Calculated properties

When a defect pair of Hf-site Ba and Hf-site Ta in m-HfO2 (N↑ − N↓ equivalent to 0 μB at q = -1 and 1 μB at q = -2) is calculated with r²SCAN (remark: such energies were too low in their lab check), the vertical photoionization energy for electron emission from charge state -2 is 1.21 eV.

When AlN with dual cation substitution by Be (8.33%) and Sn (8.33%) in the layered-hexagonal (h-BN-type) phase, layers held planar (unstressed, disorder represented by a single Al40Be4Sn4N48 quasirandom cell) is calculated with r²SCAN (remark: not checked against measurements), the lattice constant a is 3.286 Å and the unit-cell parameter c is 4.288 Å.

When zinc blende Al0.67Sc0.33N with P on 2.08% of the anion sites (unstressed, disorder represented by a single Al32Sc16PN47 quasirandom cell) is calculated with r²SCAN+rVV10, the volume per cation is 23.58 Å³.

We ran harmonic transition-state theory on optB88-vdW//rev-vdW-DF2 on the reaction Ir(EtCp)(chd)* → Ir(cyclo[C(CHCH3)CHCHCHCH])(chd)* + H* on Ir(211) precovered with 5.5 H per nm² (1.82 nm² cell, chd: 1,3-cyclohexadiene) (remark: the same calculation in rev-vdW-DF2 missed its lab check on clean surfaces' barriers; an adsorbate's ring lies on the surface, and has nearly left its metal; may be too fast, as any rise to the separated fragments isn't counted) and found that its lg(k_fwd/s⁻¹) at 200 °C is 4.8, its lg(k_fwd/s⁻¹) at 300 °C is 6.1 and its lg(k_fwd/s⁻¹) at 400 °C is 7.1.

We ran RPBE//rev-vdW-DF2 on the reaction AlH3(N(CH3)3)* → AlH3* + N(CH3)3* on Al-terminated θ-CuAl2(001) precovered with 3.3 (Cp) per nm² (slab area 1.83 × 10⁻¹⁴ cm² per cell) (remark: the surface itself rearranges; an adsorbed state may be short-lived; the barrier may be far too high, as the path may not begin at the reactant's lowest pose; the saddle has no imaginary mode on a rigid slab; the layer rearranges into a higher form than its reference, and a lower one may exist; the search may have missed a lower arrangement of the layer; the reactant is unbound in this method, so this means little) and found that its E_TS − E_IS, with the adsorbed reactant as initial state is 1.33 eV.

When the HF-assisted oxidation by H2O2 in water of the Ge-Si bond in a Ge(SiH3)3-SiH3 cluster representing SiGe (3 additional explicit waters, 1 M preassociated etchant, alternative (not the lowest) path, one-step oxidation) is calculated with PBE0-D3(BJ)/SMD//B3LYP-D4 (remark: this method missed its lab check; ωB97M-V's barriers for Ge and SiGe are far above those from measured etch rates), the largest free energy barrier at 25 °C measured from the reactants or any preceding minimum is 110.2 kJ mol⁻¹.

We ran HSE06 on a defect pair of Mg-site B and Mg-site Ga in rock-salt MgO (most stable configuration of each charge state) (remark: not checked against measurements) and found that its relaxation volume at charge +2, Fermi level at the top of the valence band is 2.9 Å³, its relaxation volume at charge +2, Fermi level at the bottom of the conduction band is 23.5 Å³, its biaxial strain coefficient of the defect formation energy ((001) plane, tensile positive), lowest value over all orientations, charge state +2, Fermi energy at the valence-band edge is -47 meV/%, its biaxial strain coefficient of the defect formation energy ((001) plane, tensile positive), highest value over all orientations, charge state +2, Fermi energy at the valence-band edge is -28 meV/%, its minimum ∂E_form/∂ε over orientations, uniaxial tension along [110] with lateral relaxation, charge state +2, Fermi level at E_v is -43 meV/% and its maximum strain derivative of the defect formation energy over orientations, uniaxial tension along [110], charge state +2, Fermi level at the VBM is 16 meV/%.

When a defect pair of Ga-site Li and O-site S in β-Ga2O3 (space group C2/m) (most stable configuration of each charge state) is calculated with HSE06 (remark: not checked against measurements), the relaxation volume at charge -2, Fermi level at the top of the valence band is 10.7 Å³, the relaxation volume at charge -2, Fermi level at the bottom of the conduction band is -4.1 Å³, the gradient of formation energy against tensile biaxial strain, (001) plane, charge -2, p-type limit (E_F at VBM) is -117 meV/% and the dE^f/dε under [100] uniaxial tension, charge state -2, E_F = E_V is -1 meV/%.

We ran HSE06 on a defect pair of O-site C and O-site F in ordered Hf0.5Zr0.5O2 (space group Pc) (polar orthorhombic phase, Hf and Zr in alternate (001) planes, charge -2, spin 1/2, on the O site with 1 Hf and 2 Zr at a mean 2.11 Å and the O site with 2 Hf and 2 Zr at a mean 2.19 Å, about C1 symmetry, nucleus: Hf with 7 O at 2.03 to 2.26 Å, 3.38 Å from the atom with the most spin) and found that its local spin population from Voronoi analysis is 0.019 electrons, its site-projected net spin of s character (PAW sphere) is 0.001 electrons and its d contribution to the site's PAW-sphere spin magnetisation is 0.018 electrons.

When lone cadmium atom on a free-standing one-layer 1H-MoSe2 membrane with one vacant Se column (two Se atoms missing) is calculated with RPBE on r²SCAN+rVV10 geometries (remark: not checked against measurements; assumes that the spin changes freely), the cross-layer diffusion barrier starting at the landing site is 2.51 eV.

When [Bi(SO4)2(H2O)6]⁻(aq) (distorted dodecahedral, singlet, ligand bound by 2 sulfuryl O; ligand, in any protonation state: sulfate) is calculated with B3LYP-D4/C-PCM with no outer waters, the O–H bond length for the most positively charged H is 0.971 Å, the zero-point energy correction is 473.2 kJ mol⁻¹ and the coordination number of the Bi center is 8.

We ran r²SCAN on an O atom (bonded to 1 In and 2 Ga; 3.09 Å from the defect) at an O vacancy holding one H (charge +1; as H on metal; the missing O was bonded to 2 In, 1 Ga and 1 Zn; nearest metals Ga at 1.8 Å, Zn at 2.1 Å, In at 2.2 Å, In at 2.5 Å and In at 3.4 Å) in amorphous In-Ga-Zn-O (In:Ga:Zn = 3:2:1) (remark: such values missed their lab check; a learned potential made the glass) and found that its NQCC C_Q for ¹⁷O is 4.10 MHz and its asymmetry parameter η of the electric field gradient tensor is 0.83.

We ran HSE06 on Pd on Si's site in zinc-blende GeSi (space group F-43m) (remark: less sure for a partly filled d or f shell) and found that its charge-state transition level (+1/0) referenced to the VBM is 0.21 eV and its charge-state transition level (+1/0) under the CBM is 0.88 eV.

We ran ωB97X-D3(BJ) on the gas-phase reaction MoH2Cp2 + Si(NH2)(OSiH3)3 → MoH(NHSi(OSiH3)3)Cp2 + H2 (second reactant: a molecular model of an amino group on oxide; surface modeled: silicon oxynitride) and found that its R_Mo–H (reacting bond in reactant 1) is 1.67 Å, its Mayer bond order of the reacting Mo-H bond in the first reactant is 0.84, its Mo partial charge in the first reactant (Hirshfeld scheme) is 0.35 e, its separation between the H and N atoms of the second reactant's reacting bond is 1.01 Å and its second-reactant Mayer bond order for the H–N bond that undergoes reaction is 0.93.

When Ga-site Y in zinc-blende GaSb (space group F-43m) (uncharged, Y shifted off its lattice site, akin to an interstitial next to a vacancy, 1E20 defects per cm³) is calculated with r²SCAN + T-matrix and Boltzmann transport (remark: this method missed its lab check), the average rate of phonon scattering by defects at 0.5 THz from bond-stiffness changes alone is 0.37 ns⁻¹, the average rate of phonon scattering by defects at 1 THz from bond-stiffness changes alone is 21 ns⁻¹, the average rate of phonon scattering by defects at 1.5 THz from bond-stiffness changes alone is 94 ns⁻¹, the average rate of phonon scattering by defects at 2 THz from bond-stiffness changes alone is 110 ns⁻¹ and the average rate of phonon scattering by defects at 3 THz from bond-stiffness changes alone is 84 ns⁻¹.

When one In atom adsorbed on 6% biaxially tensile-strained free-standing pristine monolayer 1H-WSe2 (adsorption site, 81-atom periodic sheet) is calculated with r²SCAN+rVV10 (remark: the spin state depends on the k-mesh), the energy of the highest occupied state referenced to the atom-side vacuum level is -4.34 eV and the bottom empty electronic level, measured from the vacuum level on the side where the atom sits is -4.24 eV.

We ran HISS on Zn-site vanadium in zincite (ZnO) (N↑ − N↓ equivalent to 0 μB at q = +3 and 1 μB at q = +2) (remark: from an extrapolated curve; such barriers missed their lab check, and real ones can be far lower) and found that its classical electron capture barrier at charge +3 from the configuration coordinate diagram is 0.38 eV.

We ran HSE06 on a defect pair of substitutional Pt and a Na interstitial defect in diamond cubic Si (space group Fd-3m) (most stable configuration of each charge state) (remark: the spin is unsure) and found that its CTL (0/-1) referenced to the valence band edge, cell volume changed hydrostatically by -1.5% is 0.885 eV, its CTL (0/-1) referenced to the valence band edge, cell volume changed hydrostatically by +1.5% is 0.895 eV, its charge transition level ε(0/-1) relative to the VBM at -2% biaxial strain in the (001) plane, most favorable defect orientation is 0.829 eV, its charge transition level ε(0/-1) relative to the VBM at +2% biaxial strain in the (001) plane, most favorable defect orientation is 0.638 eV, its Fermi level above E_V at which the stable charge state changes between 0 and -1, for the lowest-energy defect orientation at -1% strain under uniaxial stress along [110] is 0.821 eV and its Fermi level above E_V at which the stable charge state changes between 0 and -1, for the lowest-energy defect orientation at +1% strain under uniaxial stress along [110] is 0.856 eV.

We ran r²SCAN molecular dynamics on the recoil ejection of GeF from the surface of initially clean Ge(100)-p(2×2) (asymmetric dimers) with 6.3 F/nm² added (6.209 eV of recoil energy imparted along the outward normal to the entire GeF moiety, attached via 3 Ge–Ge bonds with its Ge lying 1.64 Å beneath the topmost atom, 1.28 nm² simulation cell, 0 K, single run) and found that its spin magnetic moment within the atom-centered spheres of the GeF at 155.4 fs into the trajectory is 0.15 μ_B and its spin magnetic moment within the atom-centered spheres of the GeF at 191.36 fs into the trajectory is 0.24 μ_B.

When an O atom (bonded to 2 Ga and 1 Zn at 1.85 to 1.98 Å) in gallium zinc oxide (amorphous, 2 Ga per 1 Zn) (undefected host, quenched structure no. 6) is calculated with LAK on r²SCAN geometries (remark: such values missed their lab check; a learned potential made the glass; the sign means little, as η is near 1), the NQCC C_Q for ¹⁷O is -4.94 MHz.

When an O atom (neighbours Ga at 1.81 Å (which has 3 O), In at 2.12 Å (6 O), In at 2.25 Å (5 O); 3.59 Å from the defect) at an O vacancy (charge +1; the missing O was bonded to 2 In, 1 Ga and 1 Zn; nearest metals Zn at 1.9 Å, Ga at 2.0 Å, In at 2.5 Å, In at 2.7 Å and Ga at 3.2 Å) in amorphous In-Ga-Zn oxide (In:Ga:Zn = 4:1:1) is calculated with r²SCAN (remark: a learned potential made the glass; the structure isn't a minimum in HSE06; this form is never the stable one in HSE06), the spin-up minus spin-down s-electron count in the atomic PAW sphere is 0.004 electrons and the p-orbital spin population in the atom's PAW sphere is 0.078 electrons.

We ran r²SCAN on Si-vacancy-assisted migration of Si-site S in 4H-SiC (path: the lowest for long-range travel within one plane, charge +1) (remark: a rival form or path lies close; the supercell may bias an open shell's anisotropy; not checked against measurements) and found that its minimum eigenvalue of ΔP_ij = P_ij(saddle) − ⟨P_ij(ground state)⟩, averaged over orientations, P being the elastic dipole tensor (positive for expansion) is -2.1 eV, its ΔP_2 (ΔP_1 ≤ ΔP_2 ≤ ΔP_3), principal values of the saddle-point elastic dipole minus the orientation-averaged ground-state dipole, positive = expansive is 5.8 eV and its ΔP_max, largest principal elastic dipole of the transition state after subtracting the orientation-averaged ground-state dipole (positive for dilatation of the crystal) is 29.3 eV.

We ran r²SCAN+rVV10 on initially bare CoSi2(111), ending in a Si-Co-Si trilayer, after adsorbing 8.2 O per nm² (1.10 nm² cell) (remark: a rebuilt layer, which a real surface needn't reach) and found that its mean Bader charge per added oxygen atom bonded to 2 Si is -1.67 e and its average O–Si bond length of added O bonded to 2 Si is 1.656 Å.

We ran PBE0-D3(BJ)/SMD//B3LYP-D4 on the rupture of the Si–N linkage of Si(NHSiH3)2(NH2)-NH2, a molecular model of silicon nitride, by F⁻ together with NH4⁺ in aqueous medium (associative mechanism, not the lowest pathway located, 3 additional explicit waters, preformed etchant complex at 1 mol/L) (remark: this method missed its lab check; ωB97M-V's Si-N barriers are far below those from measured etch rates) and found that its largest free energy barrier at 25 °C measured from the reactants or any preceding minimum is 45.5 kJ mol⁻¹.

When the aqueous conversion of [Zn(C5H7NO4)(H2O)3] (trigonal bipyramidal, singlet, ligand bound by 1 amine N and 1 carboxyl O) to [Zn(C5H7NO4)(H2O)2] (trigonal bipyramidal, singlet, ligand bound by 1 amine N and 2 carboxyl O) (balanced by liquid water; ligand, in any protonation state: L-glutamate) is calculated with PBE0-D3(BJ)/SMD//B3LYP-D4 with no outer waters (remark: not checked against measurements), the standard Gibbs energy change at 25 °C is -11.8 kJ mol⁻¹.

When the vapor-phase conversion of TaF5 and In(CH3)3 into Ta(CH3)F4 and In(CH3)2F by exchange of ligands is calculated with r²SCAN-D4//ωB97X-D3(BJ) (remark: not checked against measurements), the enthalpy of reaction at 298 K is 44.2 kJ mol⁻¹.

We ran DD-RSH-CAM on a Mn interstitial defect in zinc-blende BP (remark: a lower state may be missing; this method missed its lab check) and found that its most positive thermodynamically stable charge state is 2 e and its minimum stable charge q_min is 0.00 e.

We ran r²SCAN+rVV10//rev-vdW-DF2 on the reaction AlH(CH3)2* → Al(CH3)2* + H* on Al-terminated RuAl(100) precovered with 2.5 (EtCp) per nm² (1.61 nm² cell) (remark: the same calculation in rev-vdW-DF2 missed its lab check on clean surfaces' barriers; the layer rearranges into a higher form than its reference, and a lower one may exist; the search may have missed a lower arrangement of the layer; the clean surface's cell may differ in width) and found that its TS energy shift, covered minus clean surface, gas-referenced is 1.03 eV.

When substitutional Ta on Ti sites at the (113) twin boundary of C54-TiSi2 (in place of one titanium atom 1.2 Å off the boundary plane, one impurity atom per 0.72 nm², indexed with a < b < c) is calculated with r²SCAN (remark: not checked against measurements), the bulk-to-segregation-site energy difference for the solute, substitutional in bulk TiSi2 as reference (negative = exothermic segregation) is 0.24 eV.

When an ordered monolayer of the amine C8H19N (R-NH2 → RNH2*, R = octyl) on bare Ti(0001) (4.49 molecules per nm², 1 per cell) is calculated with rev-vdW-DF2 (remark: this kind of calculation missed its lab check; r2SCAN+rVV10's magnetism here may be an artefact; such tilts were far too large; without spin, though the layer may be magnetic), the cant angle of the chains from the surface normal is 37 deg.

When a Cl atom (bonded to Si, and to Ru of the surface; one of 2 alike) of intact adsorbed SiMeCl3 on clean Ru(0001) surface (surface coverage 0.99 nm⁻²) is calculated with r²SCAN+rVV10 (remark: at best metastable, as a reacted form is lower), the chlorine–silicon bond length is 2.07 Å, the adsorbate–substrate bond distance d(Cl–Ru) is 2.62 Å and the vertical distance above the highest heavy atom of the adsorbate-free surface is 2.6 Å.

We ran r²SCAN on an O atom (bonded to 2 In and 2 Zn; 3.80 Å from the defect) at an O vacancy holding one H (charge +1; as H on metal; the missing O was bonded to 4 Zn; nearest metals Zn at 1.9 Å, Zn at 2.0 Å, Zn at 2.1 Å, Zn at 3.1 Å and Zn at 3.1 Å) in amorphous In-Zn oxide (In:Zn = 1:5) (remark: not checked against measurements; a learned potential made the glass; without the cell's charged background, about 0.2 eV higher per unit of positive charge; with the core hole its sign may differ) and found that its initial-state chemical shift of the O 1s binding energy from its mean in the defect-free film is -0.15 eV and its ΔE_B(O 1s, initial state) with respect to the same site in the defect-free cell is -0.47 eV.